| crystal | space group | case | functional | density of states within about 0.2 eV of the Fermi level [states/eV per atom] | spin polarisation near the Fermi level [%] | largest spin moment on one atom [μB] |
|---|---|---|---|---|---|---|
| Cu$_2$NiPd | R-3m | (11-20) surface, 5.2 Å thick | HSEsol | 0.215 | 9.78 | 1.093 |